Computed values

crystal	symmetry	functional	N(E) within ~0.4 eV of E_F [states/eV per atom]
TiS	P-6m2	GFN1-xTB (tight binding)	2.756